DFT results

With r2SCAN ΔSCF on r2SCAN+rVV10 geometries, we obtain for a surface Mo atom (bonded to 10 Mo, and to 3 C and Pt of the adsorbate; 0.2 Å above the adsorbate-free surface's top heavy atom) beside the adsorbed product of the step Pt(MeCp)Me3 → Pt(MeCp)Me2* + Me* on clean Mo(110) (surface coverage 0.89 nm⁻²) (remark: its lab check passed, but had no case like this; the product may have lower forms) a core-level Mo 3d5/2 binding energy (from the Fermi level, calibrated to one measured line) of 228.20 eV, a core-level Mo 3d5/2 binding-energy shift (relative to the substrate's own line) of 0.30 eV, an initial-state part of the Mo 3d5/2 shift (relative to the substrate's own line) of 0.39 eV and a final-state (screening) part of the Mo 3d5/2 shift (relative to the substrate's own line) of -0.09 eV.